Simulation summary

At the HSE06 hybrid DFT level, an Au-on-Ga substitution in InGaZnO4 in P2/m (Ga and Zn ordered in rows, charge -1, spin 1/2, about Cs symmetry, nucleus: O with 1 Au at 2.07 Å and 3 In at 2.17 to 2.21 Å, 2.07 Å from the atom with the most spin) shows a ¹⁷O principal hyperfine coupling constant (smallest in magnitude) of -28.6 MHz, a ¹⁷O A-tensor eigenvalue of intermediate magnitude of -28.7 MHz, a ¹⁷O A-tensor eigenvalue of largest magnitude of -66.8 MHz and a core spin-polarisation contribution to A_iso(¹⁷O) of 10.1 MHz.

According to ωB97X-D3(BJ), the gas-phase formation of Ti(C2H5)2F2 and Zn(C2H5)F from Ti(C2H5)F3 and Zn(C2H5)2 via ligand exchange has a reaction entropy ΔSr (298 K, 1 bar) of -3.4 J/(mol K) and a zero-point vibrational energy contribution to the heat of reaction of -2.2 kJ/mol.